First-principles data

Formula, System, Functional, Remark, Bader charge of the attacked Se [e], Bader charge of the leaving Se [e], Bader charge of the molecule's attacking H [e], Bader charge of the transferred H [e]
a-GeSe2, "reaction Se-Se + H2 → Se-H + H-Se of one molecule with one Se-Se bond, at one 2.41 Å bond picked for a low transition state, with the attacked Se bonded to 1 Ge and 1 Se, and the leaving Se to 1 Se and 1 Ge at an angle of 96° to the bond, in the product", r2SCAN+rVV10, a learned potential made the glass; other bonds change too, -0.22, -0.19, 0.00, -0.01